compound  symmetry  theory  remark  formation energy referenced to the C2/m phases of YCuSe2 and YAgSe2 [meV atom⁻¹]
Y2CuAgSe4  Cm  r2SCAN+D3(BJ)-ATM  doubtful: it includes the strain energy of another functional's geometry  23.80